First-principles data

[GGA-PBEsol] CeZr5C4N2 (P21/m): weighted surface energy of the Wulff shape = 1.26 J/m2, Wulff area fraction of the main facet family = 53 %, flatness of the minimum-surface-energy crystal shape = 1.77, elongation of the equilibrium crystal habit = 1.01, ECS sphericity = 0.78, E_f of a 5 nm nanoparticle = -1.041 eV/atom
[r²SCAN] Pd₃Al (I4/mmm): mean atomic volume = 15 Å³/atom
[r²SCAN] YGe (Cmcm): E_f = -0.9 eV/atom
[HSE] La5AgS8 (I-4): calculated smallest direct gap = 2.78 eV
[r²SCAN+rVV10] Ba₃₂Ga₁₂O (P1): mean atomic volume = 41 Å³/atom
[HSE] Cd₂CoTeO₆ (P2₁/c): calculated smallest direct gap = 2.16 eV
[r²SCAN] Pd₁₈P₂₃S₁₃ (P1): mean atomic volume = 18 Å³/atom
[r²SCAN] Fe₈Ga (C2/m): maximum magnetic moment on an individual atom = 2.77 μB, J_s = 2.25 T, absolute DOS spin polarization at E_F = 20 %, energy by which FM order is favored over the best competing order = 91 meV per magnetic atom
[r²SCAN] Ni₁₅Au₆Si (P3): mass density = 12.52 g cm⁻³, energy relative to competing phases = 84 meV atom⁻¹, energy of cohesion = 4.31 eV/atom, total DOS at the Fermi energy = 0.80 per eV per atom
[r²SCAN] ReAg₆₃Al₈ (I4/mmm): modulus of rigidity = 28 GPa, Young's modulus of elasticity = 78 GPa
[r²SCAN] GdHf₁₆(PN₄)(CN₂)₉N₁₄ (P3) (remark: the magnetic order is undecided): net spin moment = 0.1 μ_B/atom
[r²SCAN+rVV10] HgZn15Ga2Al2S16Cl12 (P-4): mass density = 3.69 g cm⁻³, energy relative to competing phases = 25 meV atom⁻¹, energy of cohesion = 3.32 eV/atom
[GGA-PBEsol] (110) V₁₁Se₁₆ surface (P1̄): surface formation energy = 0.6 J/m2
[a learned potential, on slabs that it relaxed and DFT didn't] α-trimagnesium diarsenide: mean surface energy γ of the equilibrium morphology (slabs relaxed by ML force field, not by DFT) = 0.67 J/m2, Wulff area fraction of the main facet family from slabs relaxed with a machine-learning potential but not with DFT = 98 %, flatness of the equilibrium crystal shape from slabs relaxed with a machine-learning potential rather than DFT = 1, Wulff shape elongation (MLIP-relaxed slabs, no DFT relaxation) = 1, equilibrium morphology sphericity (slabs optimised by ML potential, not by DFT) = 0.86
[HSE] Sr₄Ga₆O₁₂(O₂) (R3): E_f = -2.3 eV/atom
[r²SCAN+U] nickel orthogermanate (Pnma): E_f = -1.5 eV/atom